First-principles data

crystal	symmetry	system	functional	result
SbBr₃	C2/m, no. 12	-2.4% uniaxial strain along [100]	PBE+D3(BJ)	longest distance from Sb to its first shell of neighbours 2.832 Å; mean transverse strain 0.697 %
ordered In₀.₅Al₀.₅Sb	Cm, no. 8	+1% uniaxial strain along [001]	DFT-PBEsol	longest distance from Sb to its first shell of neighbours 2.832 Å; mean transverse strain -0.308 %
Ba₂Mn₂Sb₃Bi	Immm, no. 71	+3% biaxial strain in the (001) plane	DFT-PBE	longest distance from Sb to its first shell of neighbours 3.295 Å; strain normal to the (001) plane -2.744 %
Bi3SbTe6	Pm	+2.4% uniaxial strain along [100]	r2SCAN+D3(BJ)	longest distance from Sb to its first shell of neighbours 3.267 Å; mean transverse strain -0.794 %